{"formula": "Y3Ni2Ir7", "sg": "R-3m", "xc": "DFT-r2SCAN", "ΔH_f [eV/atom]": -0.67}
{"formula": "ZrTi₂Nb", "sg": "#123", "xc": "DFT-r2SCAN", "ΔH_f [eV/atom]": 0.04}
{"formula": "Ba₂EuNpO₆", "sg": "#2", "xc": "r2SCAN+U", "ΔH_f [eV/atom]": -3.30}
{"formula": "Ba₆Rh₂IBr₃", "sg": "#12", "xc": "r2SCAN+rVV10", "ΔH_f [eV/atom]": -1.34}